Simulation summary

Calculations on a substitutional lanthanum impurity at the barium site in orthorhombic BaScCuTe3 (Cmcm, no. 63) (1 out of 6) with WC (remark: doubtful: it includes the strain energy of another functional's geometry) yield a substitution energy of 0.77 eV.
Calculations on a substitutional titanium impurity at the hafnium site (next to 6 N) in trigonal Hf2VCN2 (P3m1, no. 156) (1 out of 8) with PBEsol (remark: doubtful: the cells may differ in a second way, such as a distortion that only some of them made, so their differences needn't come from the stated change) yield a substitution energy of -0.12 eV.